{"compound": "Al-for-Si substitution in layer 5 of a-Ti0.50(Si,Ge)0.50/Si0.5Ge0.5 interface sample 2 (site 1, NN: 2 Ge + 2 Si)", "method": "HSE06 + spin-orbit coupling", "E_seg relative to the bulk [eV]": -0.518, "electron barrier height shift [eV]": 0.932}
{"compound": "atomic oxygen on the Rh(111) surface following a 3.5 L O2 exposure at 300 K", "method": "kinetic Monte Carlo on BEEF-vdW (VASP)", "oxygen coverage [ML]": 0.33}